First-principles data

compound	space group	case	functional	remark	result	experimental value
Ni₃Rh(0001) surface	P6₃/mmc	8.2 Å film	PBEsol+DMFT	-	calculated band gap 0.00 eV	-
C₂GeInSc₄	P6̄m2	neutral C vacancy defect (Vac_C), 32-atom cell	DFT-LDA	-	density of states within about 0.4 eV of the Fermi level 0.512 states/eV per atom	-
Al₂Mo₄TaW(112̄0) surface	R3̄m	11.1 Å film	EAM (force field)	-	surface energy 1.68 J/m²	-
AlO₄W	Cmmm	substitutional La impurity at the W site (La_W), 1 in 4	HSE06 hybrid DFT	-	substitution energy -2.57 eV	-
FeMnSn₄(100) surface	I422	9.7 Å film	HISS	doubtful	work function 4.35 eV	-
AgCu₄Ti₃	Pmm2	neutral Cu-on-Ag antisite (Cu_Ag), 32-atom cell, from the pure elements	r2SCAN+SOC	doubtful: it includes the strain energy of another functional's geometry	formation energy -0.34 eV	-
Al₆C₃N₂	R3̄m	substitutional Si impurity at the C site (Si_C) (4-fold site), 1 in 12	r2SCAN meta-GGA	-	lattice constant a 3.287 Å; lattice constant c 40.84 Å; mean distance from the doped site to its 4 nearest neighbours 2.241 Å; change in volume per atom 3.351 %	-
Ga₃S₄	I4₁/amd	substitutional Cd impurity at the Ga site (Cd_Ga) (4-fold site), 1 in 12	PET-OMat-S (machine-learned potential)	-	substitution energy -0.49 eV	-
Mn5Co6Si	Immm	(001) surface, 11.9 Å film	HSE06 hybrid DFT	doubtful: it includes the strain energy of another functional's geometry	surface energy 1.98 J/m²	-
Hg₂MgTe₅Zn₂(100) surface	I4̄m2	6.7 Å film	DFT (PBEsol)	-	surface energy 0.28 J/m²	-
D019 Ti3Sn	P63/mmc	(10-11) surface, 6.9 Å film	HSE06 hybrid DFT	doubtful: it includes the strain energy of another functional's geometry	surface energy 2.02 J/m²	-
Mg2Sc3Zr	P4/mmm	-	r2SCAN meta-GGA	-	bulk modulus 56 GPa	-
AlCoLiTa	F4̄3m	-	HSE06 hybrid DFT	-	calculated band gap 1.45 eV	-
Ag6TaNbS8	P-4m2	neutral Nb-on-Ag antisite (site 2 of 3), 32-atom cell	HSE06 hybrid DFT	doubtful	calculated widest gap near the Fermi level 1.248 eV	-
Al₅InP₅Sb	Cm	-	N12	-	calculated widest gap near the Fermi level 0.978 eV; calculated gap between filled and empty levels 0.978 eV	-
CaTiO3	R-3	neutral Ca-on-Ti antisite, 40-atom cell	TASK	-	net spin moment of the cell 2 μB; largest spin moment on one atom 0.482 μB	-
Sc4Ir3Ni	I4/mmm	Ru substituting for Ir (site 1 of 2), 1 in 12	HSE06 hybrid DFT	-	substitution energy 0.78 eV	-
Au₃Sb₂	-	film, in (0001) orientation,, about 8 Å thick, with Pt for the outermost Au	PBEsol+SOC	-	density of states within about 0.2 eV of the Fermi level 0.549 states/eV per atom	-
CaO₄Sb	P1̄	-	DFT (PBEsol)	without LO-TO splitting	highest zone-center phonon frequency 930 cm⁻¹	-
Cl₆HgRbTl(112̄0) surface	P312	13.6 Å film	HISS	-	ionization potential 8.86 eV	-
Al₂Ti(100) surface	Pmmn	4.6 Å film	TM	-	work function 3.88 eV	-
BaGaIr₂Sn	P4/nmm	-	HSE06 hybrid DFT	-	density of states within about 0.2 eV of the Fermi level 0.332 states/eV per atom	-
21R-CSi	R3m	-	HSE06 hybrid DFT	-	calculated widest gap near the Fermi level 2.744 eV; calculated gap between filled and empty levels 2.744 eV	band gap = 2.86 eV (21R, exciton energy gap, at 4.2 or 6 K)
BrCs	-	film, in (101̄0) orientation,, about 13 Å thick	DFT (PBEsol)	-	ionization potential 4.75 eV	-
AlMgNO	Pca2₁	substitutional Ca impurity at the Mg site (Ca_Mg), 1 in 8	r2SCAN meta-GGA	-	calculated widest gap near the Fermi level 3.436 eV; calculated gap between filled and empty levels 3.436 eV	-
CeLi₃Sb₂	P3̄m1	-	DFT (PBEsol)	-	calculated band gap 0.00 eV	-
AlOZr₆	R3̄	neutral O vacancy defect (Vac_O), 32-atom cell	r2SCAN+D3(BJ)-ATM	-	density of states within about 0.4 eV of the Fermi level 0.887 states/eV per atom	-
Mo₃Se₆TaTe₂	P1	substitutional Br impurity at the Te site (Br_Te) (next to 1 Mo and 2 Ta), 1 in 4	r2SCAN+D3(BJ)	-	density of states within about 0.4 eV of the Fermi level 0.227 states/eV per atom	-
ordered MgZr₀.₅Ti₀.₅(110) surface	P4mm	8.4 Å film	PET-OMAD-S (machine-learned potential)	-	surface energy 1.22 J/m²	-
AsCaMgSbSr	Cmc2₁	-	DFT-LDA	-	calculated smallest direct gap 1.108 eV	-
ordered GaSe₀.₅S₀.₅	R3m	two-dimensional structure, 2 layers	HSE06@PBE	doubtful	electron affinity 3.82 eV	-
α-Sn	-	substitutional Mo atom (Mo_Sn), 1 in 32	r2SCAN meta-GGA	-	substitution energy 3.05 eV	-